Calculated properties

formula, space group, case, theory, result
ScNiSn (210), #62, ISPIN = 1, DFT (r2SCAN), workfunction 3.86 eV
marcasite RuP2 (101), -, -, DFT (r2SCAN), workfunction 4.97 eV
Ga2GeO5, #14, -, hybrid DFT (HSE06), theoretical minimum direct band gap 4.52 eV
K2CuP, Cmcm, (100) surface, r2SCAN+rVV10, VBM depth below vacuum 1.56 eV
ScSbS3, #11, -, hybrid DFT (HSE06), theoretical energy band gap 1.33 eV
Cr3Ir7, #38, -, DFT (r2SCAN), incompressibility 284 GPa
NiPdSi2 (111), #26, ISPIN = 1, DFT (r2SCAN), surface energy per unit area 1.52 J/m^2
Ni5SiO4(BO3)2, #62, -, r2SCAN+U, theoretical density 5.18 g/cm³; signed distance to the hull of all other phases (positive above) 0 meV atom⁻¹